Simulation summary

r²SCAN predicts that Sc5NbRu6 in Immm has a rigidity modulus of 74.4 GPa, an E of 195 GPa, a transverse contraction ratio of 0.31, a volumetric mass density of 7.92 g/cm³, a bulk modulus under hydrostatic loading of 168 GPa and a universal elastic anisotropy (A_U) of 0.40. r²SCAN predicts that V6FeRu in Cmmm has a rigidity modulus of 87.5 GPa, an E of 225 GPa, a transverse contraction ratio of 0.28, a volumetric mass density of 7.50 g/cm³, a bulk modulus under hydrostatic loading of 173 GPa and a universal elastic anisotropy (A_U) of 0.69. r²SCAN predicts that V2CoAl in I4/mmm has a rigidity modulus of 102 GPa, an E of 258 GPa, a transverse contraction ratio of 0.26, a volumetric mass density of 6.18 g/cm³, a bulk modulus under hydrostatic loading of 181 GPa and a universal elastic anisotropy (A_U) of 0.40. r²SCAN predicts that Sr3CaMg in C2/m has a rigidity modulus of 6.6 GPa, an E of 17.3 GPa, a transverse contraction ratio of 0.31, a volumetric mass density of 2.36 g/cm³, a bulk modulus under hydrostatic loading of 14.8 GPa and a universal elastic anisotropy (A_U) of 9.7. r²SCAN predicts that K2Cu(CO3)2 in Fdd2 has a rigidity modulus of 15.2 GPa, an E of 40.3 GPa, a transverse contraction ratio of 0.33, a volumetric mass density of 2.82 g/cm³, a bulk modulus under hydrostatic loading of 29.3 GPa and a universal elastic anisotropy (A_U) of 2.7. As measured, it has a density of 2.79 g/cm³ (single crystal). r²SCAN gives La2Ni3RuSn4 in P-4m2 a rigidity modulus of 42.6 GPa, an E of 113 GPa, a transverse contraction ratio of 0.32, a volumetric mass density of 8.29 g/cm³, a bulk modulus under hydrostatic loading of 107 GPa and a universal elastic anisotropy (A_U) of 0.38. r2SCAN+rVV10 gives Ba3YSb3 in C2/c a rigidity modulus of 20.8 GPa, an E of 52.1 GPa, a transverse contraction ratio of 0.25, a volumetric mass density of 5.33 g/cm³, a bulk modulus under hydrostatic loading of 34.9 GPa and a universal elastic anisotropy (A_U) of 0.30. r²SCAN gives IrPTe in P2_13 a rigidity modulus of 114 GPa, an E of 278 GPa, a transverse contraction ratio of 0.22, a volumetric mass density of 10.5 g/cm³, a bulk modulus under hydrostatic loading of 168 GPa and a universal elastic anisotropy (A_U) of 0.23. r²SCAN gives Nb5In in Cmmm a rigidity modulus of 57.6 GPa, an E of 155 GPa, a transverse contraction ratio of 0.34, a volumetric mass density of 8.67 g/cm³, a bulk modulus under hydrostatic loading of 162 GPa and a universal elastic anisotropy (A_U) of 0.15. r2SCAN+rVV10 predicts that Bi2Te in I4_1/amd has a rigidity modulus of 21.6 GPa, an E of 56.4 GPa, a transverse contraction ratio of 0.31, a volumetric mass density of 8.69 g/cm³, a bulk modulus under hydrostatic loading of 47.0 GPa and a universal elastic anisotropy (A_U) of 0.46. r²SCAN gives Mg2Al3B10 in P6/mmm a rigidity modulus of 126 GPa, an E of 307 GPa, a transverse contraction ratio of 0.22, a volumetric mass density of 2.99 g/cm³, a bulk modulus under hydrostatic loading of 179 GPa and a universal elastic anisotropy (A_U) of 5.6. r²SCAN gives Ba2MnS3F2 in Pnma a rigidity modulus of 12.1 GPa, an E of 33.3 GPa, a transverse contraction ratio of 0.37, a volumetric mass density of 4.24 g/cm³, a bulk modulus under hydrostatic loading of 42.0 GPa and a universal elastic anisotropy (A_U) of 3.2. r²SCAN gives Nb3Ru3Ir2 in Pmmm a rigidity modulus of 107 GPa, an E of 285 GPa, a transverse contraction ratio of 0.33, a volumetric mass density of 13.1 g/cm³, a bulk modulus under hydrostatic loading of 276 GPa and a universal elastic anisotropy (A_U) of 0.62. r2SCAN+rVV10 predicts that EuBr2 in P4/n has a rigidity modulus of 15.9 GPa, an E of 40.5 GPa, a transverse contraction ratio of 0.27, a volumetric mass density of 5.65 g/cm³, a bulk modulus under hydrostatic loading of 29.2 GPa and a universal elastic anisotropy (A_U) of 0.15. As measured, it has a density of 5.44 g/cm³. r²SCAN predicts that Ag2GaBO4 in I-4 has a rigidity modulus of 33.7 GPa, an E of 94.1 GPa, a transverse contraction ratio of 0.40, a volumetric mass density of 6.65 g/cm³, a bulk modulus under hydrostatic loading of 151 GPa and a universal elastic anisotropy (A_U) of 0.34. r²SCAN gives PrRu4As12 in Im-3 a rigidity modulus of 81.0 GPa, an E of 203 GPa, a transverse contraction ratio of 0.25, a volumetric mass density of 7.70 g/cm³, a bulk modulus under hydrostatic loading of 137 GPa and a universal elastic anisotropy (A_U) of 0.04.